formula	space group	method	remark	hole mass (harmonic mean over directions) [m_e]
Sb2S2Se	R-3m	r2SCAN+D3(BJ)	doubtful	0.803